Al$_4$PtSi (space group R$\bar{3}$m, rhombohedral); OFR2; average volume per atom 17.4 Å^3/atom
KNa2SbO4 (space group I-42m); RPA@r²SCAN; ΔH$_f$ -1.80 eV/atom